Si₄₄N₆₂H₂₆ model of a-SiN:H with 20% hydrogen content, reaction Si-H + HF → Si-F + H2 of one molecule with one Si-H bond, one bond (r = 1.48 Å) selected for low ETS, attacked Si with r(Si–H) = 1.48 Å and r(Si–N) = 1.69/1.72/1.78 Å, leaving H CN = 1 (Si); r2SCAN on r2SCAN+rVV10 geometries (remark: not checked against measurements; the glass is a bond-switching model); insertion energy of the intact molecule from the gas phase to a site beside the bond in the empty glass -0.73 eV
amorphous indium gallium zinc oxide with an atomic ratio of In:Ga:Zn = 2:1:1, In atom (bonded to 6 O; 3.78 Å from the defect) at an O vacancy holding two H (charge 0; as two H on metals; the missing O was bonded to 1 In, 1 Ga and 1 Zn; nearest metals Zn at 1.5 Å, Ga at 2.0 Å, In at 2.2 Å, Ga at 2.8 Å and Zn at 3.7 Å); r2SCAN (remark: not checked against measurements; a learned potential made the glass; with the core hole its sign may differ); initial-state indium 1s core-electron binding energy minus its mean value in the film without defects -0.43 eV; change in the atom's initial-state In 1s binding energy on introducing the defect -0.28 eV
GaAs [F-43m], isotropic in-plane tensile strain, (111) orientation, out-of-plane lattice spacing optimized; RPBE; mean in-plane true stress σ∥ (biaxial ε = 24%) 9.42 GPa
third intermediate in the aqueous cleavage of the B-O bond of B(OH)F-OSi(OH)3 (a cluster model of borosilicate glass) by water, 3 further explicit waters, in pure water, associative path; at this point: adduct; ωB97M-V/SMD//B3LYP-D4; Wiberg index of the scissile B–O bond to the leaving group 0.58; partial charge on the central B from IAO population analysis 0.97 e; IAO charge q(O) of the leaving atom -0.79 e
C [P63/mmc], graphitic structure, in tension along [10-10], other stresses relaxed; r2SCAN+rVV10; transverse strain perpendicular to the loading direction and to [-12-10] at 15% tensile strain 1.0 %; transverse strain perpendicular to the loading direction and to [-12-10] at 17.5% tensile strain 1.2 %; transverse strain perpendicular to the loading direction and to [-12-10] at 20% tensile strain 0.8 %; transverse strain perpendicular to the loading direction and to [-12-10] at 22.5% tensile strain 0.7 %; transverse strain perpendicular to the loading direction and to [-12-10] at 25% tensile strain 0.3 %
gaseous Ge(OH), name: hydroxogermanium; ωB97X-D3(BJ); vibrational zero-point energy 0.333 eV
free-standing (110) slab of cubic (Fm-3m) HfO₂ with 8 cation layers, adsorbate density 2 H₂O/36 Å² on each face; r2SCAN+rVV10 (remark: not checked against measurements; the film left that phase as it relaxed, and what it became depends on the search); surface excess stress per side of the slab, parallel to the 5.04 Å cell axis (negative if compressive) -2.61 N/m; surface excess stress per side of the slab, at right angles to the 5.04 Å cell axis (negative if compressive) -4.02 N/m; magnitude of the excess shear stress per face along the 5.04 Å cell edge 0.04 N/m
a Si dangling bond (backed by three O) near the interface of SiO2 on Si(001) (model 3), 3.6 Å into the amorphous SiO2 from interface 2; HSE06 (remark: one site in one model; this method missed its lab check); trap energy ET − EV for the +1/0 transition, referenced to the Si valence band 0.08 eV
gas-phase dissociation Al(MeCp)Me⁺ → AlMe⁺ + MeCp; ωB97M-V//ωB97X-D3(BJ) (remark: not checked against measurements); ΔE of dissociation at 0 K 4.76 eV
reaction CoCl₂* + H* → CoCl* + HCl* on Si-terminated CoSi₂(111); RPBE//rev-vdW-DF2 (remark: the saddle is only one stage's, and another may be higher; DFT didn't follow the whole path); E_act vs. separately adsorbed reactants 0.91 eV
pristine NiAl (110) facet, C atom (in C6H18N3Si; bonded to 3 H and N; one of 6 alike) of reacted SiH(NMe2)3 (split into C6H18N3Si (on Al and Ni) and H (on Ni)), θ = 1.08 nm⁻²; RPBE ΔSCF on r2SCAN+rVV10 geometries (remark: its lab check passed, but had no case like this; other products may be lower; the hole is probably overscreened in this small cell); C 1s core-level binding energy relative to EF (calibrated against one experimental peak) 285.83 eV
surface decomposition of CH₂CC* to CHCC* + H* on the Si termination of Mo₅Si₃(110); rev-vdW-DF2 (remark: not checked against measurements); reaction energy for separately adsorbed reactants and products 0.13 eV
cyclo[C(CH3)CH2CH2CHCH] adsorbed on Sc/Si-terminated ScSi(010) (axes c < a < b); rev-vdW-DF2 (remark: this method missed its lab check; the program warned about an electronic state); formation energy (reference species: CH₄(g), H₂(g)) 4.54 eV
Ti_ad on the Se-terminated surface of free-standing monolayer MoSSe (Janus 2H); rev-vdW-DF2 (remark: the same atoms are lower as another defect; such values missed their lab check); (0/+1) charge transition level above the VBM 0.75 eV; (0/+1) charge transition level below the CBM 0.86 eV; defect level ε(+1/0) with respect to the vacuum level -5.11 eV; (-1/0) charge transition level above the VBM 1.64 eV; (-1/0) charge transition level below the CBM -0.03 eV; defect level ε(0/-1) with respect to the vacuum level -4.22 eV
gas-phase reaction NbCl5(NMe3) → NbCl5 + NMe3; a collision-limit estimate on PBE0-D3(BJ) (remark: not checked against measurements); maximum possible log10 k∞ at 200 °C, k∞ in s⁻¹ 10.0; maximum possible log10 k∞ at 300 °C, k∞ in s⁻¹ 11.5; maximum possible log10 k∞ at 400 °C, k∞ in s⁻¹ 12.6
Td-NbIrTe4 [Pmn21], r2SCAN structure, axes a < b < c; HSE06 + Boltzmann transport with a constant mean free path (remark: the same calculation in r2SCAN missed its lab check; without dispersion, so weakly bound layers or chains may lie too far apart; its Fermi surface is small, so slight doping could change this greatly; this method found a gap on its coarse mesh, which may be false; so anisotropic that a polycrystal's value can lie far from the mean); apparent carrier density 1/(e·abs(⟨RH⟩)) at 295 K 0.0382 ×10²² cm⁻³; Hall mobility at 295 K divided by the mean free path in nm 4.40 cm² V⁻¹ s⁻¹